MnCaF$_{4}$ (P2$_{1}$/c) was studied in PBEsol, where its average volume per atom equals 12.6 Å^3/atom. Zr8TiTa3Pd32Al14 (Cmm2) was studied in r²SCAN, where its average volume per atom equals 15.8 Å^3/atom.